Calculated properties

bare Mo(110), N atom (bonded to H and 2 Si, and to Mo of the surface) of intact adsorbed SiMe3(NHSiMe3), coverage 0.89 per nm² by r2SCAN ΔSCF on r2SCAN+rVV10 geometries (remark: not checked against measurements) -> core-level N 1s binding-energy shift (relative to N bonded to H and 2 Si in gaseous SiMe3(NHSiMe3), after adding the adsorbate-free surface's work function) 0.01 eV, initial-state part of the N 1s shift (relative to N bonded to H and 2 Si in gaseous SiMe3(NHSiMe3), after adding the adsorbate-free surface's work function) 2.44 eV, final-state (screening) part of the N 1s shift (relative to N bonded to H and 2 Si in gaseous SiMe3(NHSiMe3), after adding the adsorbate-free surface's work function) -2.43 eV
BN (space group F-43m), vacancy of N, charge +3, atom: N with 4 B at 1.46 to 1.64 Å, 2.5 Å from the defect by PBEsol ΔSCF on r2SCAN geometries (remark: such values missed their lab check) -> N 1s BE shift vs. pristine crystal 2.12 eV
hydroxylated α-quartz SiO2(0001) (9.7 geminal OH/nm²), N atom (in C12H31N4W; bonded to C and W; N-C 1.43 Å, N-W 1.76 Å) of reacted W(NtBu)2(NMe2)2 (turned into C12H31N4W (with H from the slab, on O)), θ = 0.70 nm⁻² by HSE06 ΔSCF on r2SCAN+rVV10 geometries (remark: not checked against measurements; other products may be lower) -> core-level N 1s binding-energy shift (relative to N bonded to C and W in gaseous W(NtBu)2(NMe2)2) 0.02 eV
wurtzite AlN (space group P63mc), Ti on Al's site next to interstitial H, charge 0, atom: N with 3 Al at 1.87 to 1.92 Å and 1 Ti at 1.94 Å, 1.9 Å from the defect by PBEsol ΔSCF on r2SCAN geometries (remark: such values missed their lab check) -> N 1s BE shift vs. pristine crystal -0.08 eV
clean (111) surface of rhodium, N atom (bonded to 2 C and Sn, and to Rh of the surface; one of 2 alike) of intact adsorbed Sn(NMe2)4, θ = 1.01 nm⁻² by PBEsol ΔSCF on r2SCAN+rVV10 geometries (remark: not checked against measurements; partly dissociated, with a bond stretched by over 18%; at best metastable, as a reacted form is lower) -> N 1s binding energy shift with respect to N bound to 2 C and one Sn in gas-phase TDMASn after adding the work function of the adsorbate-free surface -0.47 eV
hydroxylated (-111) surface of monoclinic HfO2 with 2.3 terminal and 2.3 bridging OH groups per nm², N atom (bonded to 2 C and Hf, and to Hf of the surface; one of 2 alike) of intact adsorbed Hf(NMe2)4, θ = 0.76 nm⁻² by HSE06 ΔSCF on r2SCAN+rVV10 geometries (remark: not checked against measurements; at best metastable, as a reacted form is lower) -> N 1s core-level shift with respect to N bound to 2 C and Hf in gas-phase Hf(NMe2)4 -0.16 eV
SiO2/4H-SiC(11-20) system with nitrogen incorporation, N atom (bonded to 3 Si at 1.70 to 1.81 Å; 1.7 Å from the defect's centre; 0.9 Å into the 4H-SiC from the interface) at a Si dangling bond (backed by two C and one N) (charge +1; 0.9 Å into the 4H-SiC from the interface) in a stack by PBEsol ΔSCF on HSE06 geometries (remark: atoms' shifts narrowly missed their lab check; one small model of the interface) -> N 1s core-level shift relative to the same atom in the defect-free structure 0.96 eV, N 1s initial-state shift referenced to the same atom without the defect 1.13 eV, final-state contribution to the N 1s core-level shift relative to the same atom without the defect -0.17 eV
clean (111) surface of copper, N atom (bonded to 2 C and Hf, and to Cu of the surface; one of 3 alike) of intact adsorbed HfCp(NMe2)3, θ = 0.67 nm⁻² by r2SCAN ΔSCF on r2SCAN+rVV10 geometries (remark: not checked against measurements) -> N 1s binding energy shift with respect to N bound to 2 C and one Hf in gaseous CpHf(NMe2)3 after addition of the adsorbate-free surface's work function 0.69 eV, initial-state part of the N 1s shift (relative to N bonded to 2 C and Hf in gaseous HfCp(NMe2)3, after adding the adsorbate-free surface's work function) 2.88 eV, final-state (screening) part of the N 1s shift (relative to N bonded to 2 C and Hf in gaseous HfCp(NMe2)3, after adding the adsorbate-free surface's work function) -2.19 eV
wurtzite GaN (space group P63mc), O on N's site next to a vacancy of N, charge 0, atom: N with 4 Ga at 1.93 to 1.97 Å, 3.2 Å from the defect by HSE06 ΔSCF on r2SCAN geometries (remark: such values missed their lab check) -> N 1s BE shift vs. pristine crystal -0.31 eV
Si3N4 on polar Al0.25Ga0.75N surfaces, N atom (bonded to 3 Si at 1.74 to 1.78 Å; 2.4 Å from the defect's centre; 5.7 Å into the amorphous Si3N4 from the interface at the metal face (0001) of Al0.25Ga0.75N) at interstitial H (charge -1; 4.9 Å into the amorphous Si3N4 from the interface at the metal face (0001) of Al0.25Ga0.75N) in a stack by HSE06 ΔSCF (remark: atoms' shifts narrowly missed their lab check; one small model of the interface; includes this model's interface dipole) -> N 1s binding energy shift referenced to the average in the interior of defect-free Al0.25Ga0.75N -0.86 eV
SiO2-on-Si3N4 structure, N atom (bonded to 3 Si at 1.67 to 1.84 Å; 1.8 Å from the defect's centre; 1.8 Å into the amorphous Si3N4 from the interface) at a Si dangling bond (backed by two N and one O) (charge 0; spin moment 1 μB; 0.7 Å into the amorphous Si3N4 from the interface) in a stack by r2SCAN ΔSCF on HSE06 geometries (remark: atoms' shifts narrowly missed their lab check; one small model of the interface; the mean of any spin-split line) -> N 1s core-level shift relative to the same atom in the defect-free structure -0.05 eV
Ru(0001) with 1 ML of H in fcc sites, N atom (in C8H25N4Ti, which has no bond to the surface; bonded to H, 2 C and Ti) of reacted Ti(NMe2)4 (turned into C8H25N4Ti (with H from the slab, with no bond to the surface)), θ = 0.99 nm⁻² by r2SCAN ΔSCF on r2SCAN+rVV10 geometries (remark: not checked against measurements; other products may be lower; the hole is probably overscreened in this small cell; a charge-transfer final state, so the main line may lie higher) -> N 1s BE shift vs. N bonded to 2 C and Ti in Ti(NMe2)4(g) (adsorbate-free surface WF added) 3.02 eV, final-state (screening) part of the N 1s shift (relative to N bonded to 2 C and Ti in gaseous Ti(NMe2)4, after adding the adsorbate-free surface's work function) -1.19 eV
beta-silicon nitride (space group P63/m), phosphorus replacing silicon (P_Si), charge +1, atom: N with 1 P at 1.65 Å and 2 Si at 1.78 Å, 1.7 Å from the defect by r2SCAN ΔSCF (remark: such values missed their lab check) -> ΔE_B(N 1s) relative to the same site in the perfect lattice 1.43 eV, N 1s core-level shift with respect to the site-averaged pristine bulk value 1.13 eV, initial-state contribution to the N 1s core-level shift relative to the same site in the perfect crystal 1.52 eV, final-state contribution to the N 1s core-level shift relative to the same site in the perfect crystal -0.09 eV
α-Al2O3 (0001) (hydroxylated, bridging OH: 15.3 nm⁻²), N atom (in a molecule with no bond to the surface; bonded to 2 H and C; accepting an H bond from O) of intact adsorbed aniline, θ = 0.73 nm⁻² by r2SCAN ΔSCF on r2SCAN+rVV10 geometries (remark: not checked against measurements) -> N 1s CLS vs. N bonded to 2 H and C in gaseous benzenamine -0.51 eV, initial-state part of the N 1s shift (relative to N bonded to 2 H and C in gaseous aniline) 0.34 eV, final-state (screening) part of the N 1s shift (relative to N bonded to 2 H and C in gaseous aniline) -0.85 eV
adsorbate-free cubic-phase TaN(100) with structural distortion, N atom (in N2; bonded to N) of reacted N2O (split into N2 (on Ta) and O (on Ta)), θ = 0.65 nm⁻² by PBEsol ΔSCF on r2SCAN+rVV10 geometries (remark: not checked against measurements; the thin slab distorts; the surface is metastable, as it has a lower form; the slab is probably too thin, so it may be 0.4 eV off; other products may be lower) -> core-level N 1s binding-energy shift (relative to N bonded to N and O in gaseous N2O, after adding the adsorbate-free surface's work function) -9.74 eV
diamond cubic Si (space group Fd-3m), N on Si's site next to interstitial O, charge -1, atom: N with 3 Si at 1.78 to 1.84 Å, part of the defect by r2SCAN ΔSCF (remark: such values missed their lab check; one k-point can split like atoms by about 0.3 eV) -> N 1s XPS chemical shift vs. N on the Si site (q = -1) -0.04 eV, initial-state term of ΔE_B(N 1s) (reference: N on the Si site, defect charge -1) -0.18 eV, final-state contribution to the N 1s core-level shift relative to N on the Si site in charge state -1 0.14 eV